Calculated properties

According to r2SCAN, wurtzite AlN doped with Zr (6.25% of cation sites), charge-compensated by cation vacancies (2.08% of cation sites) ((0001)-oriented film at -3% biaxial strain, single Al44Zr3N48 special quasirandom structure) (remark: not checked against measurements) has a clamped static relative permittivity perpendicular to the c axis of 8.05 and an ε_33^S (static) of 10.77.

At the LDA level, wurtzite Ga0.75Sc0.25N alloyed with In at 8.33% of the cation sites (unstressed, disorder represented by a single Ga32Sc12In4N48 quasirandom cell) (remark: not checked against measurements) shows a clamped static relative permittivity perpendicular to the c axis of 10.85 and an ε_33^S (static) of 13.03.

At the LDA level, wurtzite AlN with Ca on 8.33% of the cation sites and Ti on 8.33% of the cation sites ((0001) film at -3% biaxial strain, one quasi-random Al40Ca4Ti4N48 cell) (remark: not checked against measurements) shows a clamped static relative permittivity perpendicular to the c axis of 9.09 and an ε_33^S (static) of 11.29.

According to LDA, Zn,O-codoped wurtzite Al0.67Sc0.33N with 8.33% of the cation sites occupied by Zn and 8.33% of the anion sites by O (unstressed, disorder represented by a single Al28Sc16Zn4N44O4 quasirandom cell) has a clamped static relative permittivity perpendicular to the c axis of 9.83 and an ε_33^S (static) of 16.97.